Compound & Space group & System & Theory & Remark & Substitution energy [eV] \\
\hline
monoclinic Cd$_{2}$ZnSeTe$_{2}$ & Cm & $\mathrm{As_{Se}}$ defect, 1/6 substitution & PET-MAD-S 1.6 (machine-learned potential) & - & 1.5 \\
orthorhombic Mg$_{14}$YSn & Amm2 & $\mathrm{Cd_{Mg}}$ defect (site 4 of 7), 1/42 substitution & r2SCAN+D3(BJ)-ATM & - & -0.3 \\
triclinic BaIr$_{8}$P$_{4}$ & P$\bar{1}$ & $\mathrm{S_{P}}$ defect, 1/8 substitution & r2SCAN & - & 1.3 \\
triclinic Pd$_{5}$S$_{2}$ & P$\bar{1}$ & $\mathrm{Cu_{Pd}}$ defect (10-fold site), 1/20 substitution & r2SCAN+rVV10 & doubtful: it includes the strain energy of another functional's geometry & 0.1 \\
trigonal Pd$_{2}$In$_{3}$ & P$\bar{3}$m1 & $\mathrm{Y_{In}}$ defect (11-fold site), 1/18 substitution & r2SCAN & - & -0.6 \\
MoN & P31c & Mg substituting for Mo (site 1 of 2), 1 in 24 & AM05 & doubtful: it includes the strain energy of another functional's geometry & -0.2 \\
triclinic Cr$_{3}$AgO$_{8}$ & P$\bar{1}$ & $\mathrm{Mo_{Cr}}$ defect (6-fold site), 1/9 substitution & r2SCAN+rVV10 & - & 1.0 \\
monoclinic HfGe$_{3}$O$_{8}$ & P2/m & $\mathrm{Ag_{Ge}}$ defect (site 2 of 2), 1/12 substitution & WC & doubtful: it includes the strain energy of another functional's geometry & 6.6 \\
D019 WIr3 & P63/mmc & In substituting for W, 1 in 6 & r2SCAN & - & 0.9 \\
BeCdSe2 & Pmn21 & Mg substituting for Be, 1 in 8 & HSE06 & - & -1.0 \\
monoclinic Mg$_{2}$RuCoSb$_{2}$ & C2/c & $\mathrm{Cu_{Co}}$ defect, 1/4 substitution & r2SCAN+rVV10 & doubtful: it includes the strain energy of another functional's geometry & 0.1 \\
hexagonal CaPt$_{4}$Al$_{6}$ & P$\bar{6}$m2 & $\mathrm{Ge_{Al}}$ defect (5-fold site), 1/18 substitution & TM & doubtful: it includes the strain energy of another functional's geometry & 0.6 \\